Simulation summary

r²SCAN run on ScHfN (space group P3m1) (remark: the magnetic order is undecided) finished: largest atomic moment = 0.11 μB, magnetisation = 0.08 T, size of the spin polarisation at Fermi level = 55 %
Boltzmann equation in r2SCAN, with Se's mass set to 127.6 run on chalcopyrite CuAlSe2, temperature: 300, mass of: Se, mass: 127.6 finished: share of the lattice thermal conductivity that is tunnelling between modes at 300 K by the Boltzmann equation in r2SCAN, with one element's mass changed = 1.45 %, share of the heat-carrying phonons' scattering that is by four-phonon collisions at 300 K by the Boltzmann equation in r2SCAN, with one element's mass changed = 18.8 %, free path beyond which half of the heat is carried at 300 K by the Boltzmann equation in r2SCAN, with one element's mass changed = 142.8 nm, lattice thermal conductivity along a at 300 K by the Boltzmann equation in r2SCAN, with one element's mass changed = 7.28 W/(m K), lattice thermal conductivity along b at 300 K by the Boltzmann equation in r2SCAN, with one element's mass changed = 7.28 W/(m K), lattice thermal conductivity along c at 300 K by the Boltzmann equation in r2SCAN, with one element's mass changed = 7.67 W/(m K)
r²SCAN run on Bi4Ta2O11 (space group P-1, #2) finished: volume = 15 Å³/atom
r²SCAN run on PdSnAs (space group P21/c), (100) surface finished: work function = 4.3 eV
G0W0 from r2SCAN, with spin-orbit coupling where it matters, averaged at 300 K, over all directions run on MgTiN2 (space group R-3m) finished: mean hole mass by G0W0 = 0.546 mₑ
Boltzmann equation in r2SCAN run on ZnInGaO4 (space group R3m, #160) finished: share of the lattice thermal conductivity that is tunnelling between modes at 300 K by the Boltzmann equation in r2SCAN = 0.99 %, ratio of the lattice thermal conductivity in r2SCAN at 300 K in the best direction to that in the worst = 1.51, lattice thermal conductivity in r2SCAN at 300 K in the worst direction = 16.75 W/(m K), mean width of the phonons, as a share of their frequency, in r2SCAN at 300 K = 1.4 %, mean lattice thermal conductivity at 300 K by the Boltzmann equation in r2SCAN = 22.39 W/(m K)
r²SCAN run on GdFe2Ge2 (space group I4/mmm, #139) (remark: the magnetic order is undecided) finished: net moment = 2.5 μB/atom
r2SCAN+rVV10 run on MgCd3Se4 (space group P-43m, #215) finished: density = 5.06 g/cm³, energy above competing phases = 8 meV/atom, cohesive energy = 2.98 eV/atom